We ran PBE0-D3(BJ)//ωB97X-D3(BJ) on the gas-phase oxygen transfer RhCp + N2O → RhOCp + N2 (remark: the same calculation in ωB97M-V missed its lab check on activation energies) and found that its enthalpic barrier at 298 K from infinitely separated reactants along the triplet reaction path is -23.0 kJ/mol.
When the gas-phase reaction SiH3(OiPr) → SiH4 + Me2CO is calculated with r2SCAN-D4//PBE0-D3(BJ) (remark: not checked against measurements), the H_TS − H_reactants at 298 K, single step is 261.7 kJ/mol.
When the gas-phase reaction Al(CH3)3 → Al(CH2)(CH3) + CH4 is calculated with RPBE//PBE0-D3(BJ) (remark: the same calculation in ωB97M-V missed its lab check on main-group barriers), the transition-state enthalpy relative to reactants at 298 K, one step is 290.8 kJ/mol.
When the gas-phase reaction Al(CH2CHCH2)(CH3)2 → AlH(CH3)2 + CH2CCH2 is calculated with ωB97M-V//PBE0-D3(BJ) (remark: this method missed its lab check on main-group barriers; a bond opens before this saddle, over an unknown barrier), the transition-state enthalpy relative to reactants at 298 K, one step is 183.4 kJ/mol.
We ran PW6B95-D3(BJ)//ωB97X-D3(BJ) on the gas-phase abstraction Pt(MeCp)(CH3)3 + H → Pt(cyclo[C(CH2)CHCHCHCH])(CH3)3 + H2 (remark: the same calculation in ωB97M-V missed its lab check on activation energies) and found that its activation enthalpy at 298 K relative to the separated reactants on the doublet surface is 16.2 kJ/mol.
When the homogeneous gas-phase ligand metathesis MoF₆ + SiH₃N(CH₃)₂ → Mo(N(CH₃)₂)F₅ + SiH₃F is calculated with ωB97M-V//ωB97X-D3(BJ) (remark: not checked against measurements), the activation enthalpy at 298 K relative to the separated reactants on the singlet surface is -5.2 kJ/mol.
We ran ωB97M-V//PBE0-D3(BJ) on the gas-phase reaction W(NMe2)6 + NH3 → W(NH2)(NMe2)5 + HNMe2 (remark: not checked against measurements; the barrier from the reactants' complex may be much higher) and found that its enthalpy of activation at 298 K (one step, relative to separated reactants) is 248.4 kJ/mol, its activation Gibbs energy ΔG‡ at 298 K and 1 bar for a single step, with separated reactants as the zero of energy is 300 kJ/mol, its activation Gibbs energy ΔG‡ at 500 K and 1 bar for a single step, with separated reactants as the zero of energy is 334 kJ/mol and its activation Gibbs energy ΔG‡ at 700 K and 1 bar for a single step, with separated reactants as the zero of energy is 367 kJ/mol.
When the bimolecular gas-phase insertion step SiCl₂ + SiH₃N(CH₃)₂ → CH₃N(CH₃)SiH₂SiHCl₂ is calculated with CCSD(T)//ωB97X-D3(BJ) (remark: the same calculation in ωB97M-V missed its lab check on activation energies), the activation enthalpy at 298 K relative to the separated reactants on the singlet surface is 32.9 kJ/mol.
We ran CCSD(T)//PBE0-D3(BJ) on the gas-phase reaction MoOBr3 + H2 → Mo(O)HBr2 + HBr (remark: not checked against measurements) and found that its enthalpy of activation at 298 K (one step, relative to separated reactants) is 104.0 kJ/mol.
We ran PBE0-D3(BJ)//ωB97X-D3(BJ) on the gas-phase reaction WCl5 + Si(OH)(OSiH3)3 → W(OH)Cl4 + SiCl(OSiH3)3 (second reactant: a molecular model of a lone silanol; surface modeled: silica) (remark: not checked against measurements; strong spin-orbit coupling is left out) and found that its activation enthalpy at 298 K relative to the separated reactants on the doublet surface is 21.2 kJ/mol.
We ran PW6B95-D3(BJ)//ωB97X-D3(BJ) on the gas-phase ligand-exchange reaction MoO₂Br₂ + SiH₂I₂ → MoO₂BrI + SiH₂BrI (remark: not checked against measurements) and found that its activation enthalpy at 298 K relative to the separated reactants on the singlet surface is 83.1 kJ/mol.
We ran CCSD(T)//PBE0-D3(BJ) on the gas-phase reaction Se(OEt)2 → SeH(OEt) + MeCHO (remark: not checked against measurements) and found that its H_TS − H_reactants at 298 K, single step is 185.4 kJ/mol.